DFT results

formula & space group & case & lab value & theory & remark & result \\
\hline
Ti12ZnGa3 & P4/mmm & neutral Zn-on-Ti antisite (site 2 of 5), 32-atom cell & - & PBEsol & - & density of states N(E) averaged over approximately E$_F$ ± 0.4 eV 1.066 states/eV per atom \\
ilmenite cadmium metastannate & - & Au$_{\mathrm{Sn}}$, site fraction 1/8 & undoped CdSnO3 (ilmenite, R-3): band gap 3.07 eV & mBEEF & - & theoretical largest gap near E$_F$ 0.966 eV; theoretical occupied-unoccupied gap 0.659 eV \\
monoclinic Sn$_3$SiSeO$_7$ & C2 & - & - & PBEsol & - & conduction-band effective mass 0.22 m_e \\
tetragonal Mg$_3$ScNi$_4$ & P4/mmm & Va$_{\mathrm{Mg}}^{0}$ (next to 5 Mg, 8 Ni and 1 Sc), 32-atom supercell & - & r2SCAN & - & mean radial shift ⟨Δr⟩ of the defect's first neighbours (negative if inward) -0.099 Å; maximum host-atom displacement 0.239 Å \\
tetragonal Y$_3$Au$_2$Al & P4/mmm & Al$_{\mathrm{Au}}^{0}$, 24-atom supercell & - & HSE06 & - & density of states N(E) averaged over approximately E$_F$ ± 0.4 eV 0.437 states/eV per atom \\
(010) monoclinic CsThS$_2$F surface & P2$_1$/m & t$_{film}$ = 8.4 Å & - & r2SCAN & - & surface energy 0.65 J m-2 \\
tetragonal La$_2$Mn$_3$ZnGe$_4$ & P$\bar{4}$m2 & Ge$_{\mathrm{Mn}}^{0}$ (site 3 of 3), 30-atom supercell, elemental reference states & - & r2SCAN & doubtful & formation enthalpy 1.68 eV \\
trigonal W$_2$MoVTe$_8$ & P3m1 & Bi$_{\mathrm{Te}}$ (site 3 of 8), site fraction 1/24 & - & r²SCAN+rVV10 & - & M$_{tot}$ per cell 4 μB; maximum spin magnetic moment on a single atom 1.548 μB \\
rhombohedral Zr$_2$GaN & R$\bar{3}$m & - & - & MS1 & - & density of states N(E) averaged over approximately E$_F$ ± 0.4 eV 0.364 states/eV per atom \\
tetragonal Sc$_2$NiGa & P4/mmm & Ni$_{\mathrm{Ga}}^{0}$, 32-atom supercell & - & PBEsol & - & density of states N(E) averaged over approximately E$_F$ ± 0.4 eV 0.661 states/eV per atom \\
orthorhombic Sc$_2$WBiO$_8$ & Cmmm & - & - & PBEsol & - & lowest zone-center optical phonon frequency (negative if imaginary) 47.48 cm^-1 \\
monoclinic dibarium trisilicate (Ba$_2$Si$_3$O$_8$) & P2$_1$/c & (100) slab, t$_{film}$ = 12.4 Å & - & PBEsol+D3(BJ) & - & EA 1.46 eV \\
monoclinic ZrSn$_2$S$_2$Se$_4$ & Cm & isolated sheet, 2 layers thick & - & LDA & - & theoretical min. direct gap 0.696 eV \\
Ba8SiGeBr8 & P-1 & - & - & HSE06 & - & mixing energy relative to Ba$_4$SiBr$_4$ and Ba$_4$GeBr$_4$ in the C2/m structure -0.005 meV atom⁻¹ \\
monoclinic Sc$_2$Pt$_4$Zn$_3$ & C2/m & - & - & vdW-DF2 & doubtful: it includes the strain energy of another functional's geometry & E$_{form}$ -0.83 eV atom⁻¹ \\
CaTi2O4 & Cmcm & Y substituting for Ca, 1 in 6 & - & r2SCAN & - & substitution energy E$_{sub}$ -0.01 eV \\